splitting of the silicon model compound Si(SiH3)F2-SiH3 at the Si-Si bond by the OH⁻ anion in water, with 2 extra explicit water molecules and 1 M etchant, via an associative route; B3LYP-D4/C-PCM (remark: this method missed its lab check); Gibbs free energy increase at 25 °C between the two points that define the ωB97M-V barrier 53.3 kJ/mol
ZrN in Fm-3m, randomly placed Cu atoms on Zr sites, 12.0 per 100 lattice sites, or 24% of the Zr sites; GGA-PBEsol (remark: the lattice partly rebuilt itself on relaxing; not fully relaxed); typical d_NN(Cu–Cu) 2.56 angstrom; typical d_NN(Cu→Zr) 2.75 angstrom; typical d_NN(Cu→N) 1.89 angstrom; typical d_NN(Zr–Zr) 3.16 angstrom; typical d_NN(Zr→N) 2.17 angstrom; typical d_NN(N–N) 3.01 angstrom
surface step Si3H8* → SiH3SiHSiH3* + H* on the Ni termination of δ-Ni2Si(100) (cell axes b < a < c) covered beforehand with 2.9 PF3 per nm², supercell area of 1.05 nm²; r2SCAN+rVV10//rev-vdW-DF2 (remark: not checked against measurements; the layer rearranges into a higher form than its reference, and a lower one may exist; an adsorbate has partly split; it may split as it lands); ΔE_r (each adsorbed species calculated separately) -0.54 eV
substrate-free 1L 2H-MoSe2 with one Ge adatom; rev-vdW-DF2 (remark: such values missed their lab check); (-1/0) thermodynamic transition level above the valence band edge 1.73 eV; (-1/0) thermodynamic transition level below the conduction band edge -0.23 eV; charge-state transition energy E(0/-1) on the absolute vacuum scale -3.81 eV
β-ZrF4(100) with one ZrF4 adunit, ligand transfer F* + AlCl(CH3)2 → Cl* + AlF(CH3)2, which hands Cl to the added Zr atom (originally bonded to 6 F; already with 2 Cl in place of as many F), 1.54 nm² supercell; transition-state theory on HSE06-D3(BJ)//r2SCAN+rVV10 (remark: r2SCAN+rVV10 missed its lab check on barriers; a higher saddle may lie on the way; a lower path may exist; the barrier may be largely the molecule's release from another site; the products lie above the transition state); lg(r/s⁻¹) per free surface site at 350 °C, starting from the gas at a pressure of 1 Torr 2.9; log10 of the kinetic constant in s⁻¹ for the adsorbed molecule passing over the barrier at 150 °C -1.3; log10 of the kinetic constant in s⁻¹ for the adsorbed molecule passing over the barrier at 250 °C 1.3; log10 of the kinetic constant in s⁻¹ for the adsorbed molecule passing over the barrier at 350 °C 3.1
the aqueous cleavage of the Si-H bond of SiH(SiH3)2-H (a cluster model of silicon) by HF, no further explicit waters, etchant at 1 mol/L, direct path with no adduct; r2SCAN-D4/SMD//B3LYP-D4 (remark: this method missed its lab check); Gibbs energy change ΔG for forming the prereaction complex from the separated reactants at 25 °C 19.4 kJ/mol; activation free energy ΔG‡ for Si–H scission with Si–F bond formation and H transfer at 25 °C (referenced to infinitely separated reactants) 157.4 kJ/mol; Gibbs free energy of the product complex relative to the separated reactants at 25 °C -64.2 kJ/mol
bare monoclinic-phase HfO2 (-111) substrate, N atom (in C4H12HfN2; bonded to 2 C and Hf) of the adsorbed product of the step Hf(NMe2)3* → Hf(NMe2)2* + NMe2* (earlier: Hf(NMe2)4 dissociates at its bond to NMe2), 0.76 nm⁻² coverage; r2SCAN ΔSCF on r2SCAN+rVV10 geometries (remark: its lab check passed, but had no case like this; the product may have lower forms); N 1s core ionization energy (relative to the vacuum level of the surface with no adsorbate, calibrated using one experimental peak) 402.75 eV
rhodium in Fm-3m, (111) cleavage through a layer of substitutional Pb on Rh sites, Pb coverage 4.0 atoms nm⁻² or 1 per 4 primitive 1×1 cells, no net cell charge, cleavage through a 2.19 Å interlayer gap; r²SCAN (remark: r2SCAN probably overstates the clean faces' magnetism); decohesion stress at 0.25 Å opening without atomic relaxation 23.4 GPa; decohesion stress at 0.45 Å opening without atomic relaxation 27.2 GPa; decohesion stress at 0.65 Å opening without atomic relaxation 25.4 GPa; decohesion stress at 0.9 Å opening without atomic relaxation 20.8 GPa; decohesion stress at 1.4 Å opening without atomic relaxation 11.8 GPa; decohesion stress at 2.2 Å opening without atomic relaxation 3.93 GPa